Computed values

## hexagonal Cu<sub>2</sub>NCl in P-6m2, #187
DFT-r2SCAN results
density of electronic states g(E) within roughly 0.4 eV on either side of the Fermi level: 0.652 states/eV per atom
spin polarization near the Fermi level: -14.95 %
highest spin moment of any atom: 0.700 μ_B

## HfRuGe in Ima2
DFT-PBEsol results
density of electronic states g(E) within roughly 0.4 eV on either side of the Fermi level: 0.378 states/eV per atom
energy relative to the P-62m phase: -14.32 meV atom⁻¹

## hexagonal ZnLaGe in P6<sub>3</sub>/mmc, #194, on the lattice of CaZnGe
DFT-PBEsol results
K<sub>0</sub>: 98 GPa

## rhombohedral Ti<sub>2</sub>SbBi in R-3m, #166
DFT-HSE06 results
theoretical bandgap energy: 0.00 eV

## tetragonal CoMo<sub>2</sub> in I4/mcm, #140
SevenNet-0 (machine-learned potential) results
lowest zone-centre optic mode frequency (negative when imaginary): 89.01 1/cm

## tetragonal TiRb<sub>2</sub>Cl<sub>5</sub> in P4/mmm, #123
SevenNet-l3i5 (machine-learned potential) results
formation energy: -1.84 eV/atom

## rhombohedral Ga<sub>3</sub>NiZr<sub>2</sub> in R-3m, #166, on the lattice of Zr2AuGa3
DFT-r2SCAN results
⟨d<sub>NN</sub>⟩: 2.785 angstrom
mean bond length between the Ni site and its 6 nearest neighbours: 2.640 angstrom

## orthorhombic SnPtCoU<sub>2</sub> in Pmc2<sub>1</sub>, #26
PET-OMat-S (machine-learned potential) results
remark: doubtful: it relaxed to a cell whose proportions differ from the given one's by over 8%
volume per atom: 20.3 Å³ per atom

## monoclinic ZnMgSSe in Pm, #6, +1.6% biaxial strain in the (001) plane
DFT-PBEsol results
lowest zone-centre optic mode frequency (negative when imaginary): 62.00 1/cm
average high-frequency dielectric constant: 5.513
direction-averaged n(0): 2.348

## CuAl3P2Te2 in P-4m2
DFT-PBEsol results
CBM effective mass: 0.39 m_0

## orthorhombic Os<sub>4</sub>Sr<sub>2</sub>GeP<sub>3</sub> in Amm2, #38, at 3 GPa
DFT-r2SCAN results
volume per atom: 17.8 Å³ per atom

## orthorhombic SnCs<sub>2</sub>F<sub>2</sub>Br<sub>2</sub>Cl<sub>2</sub> in Fmmm, #69
DFT-r2SCAN results
theoretical bandgap energy: 3.22 eV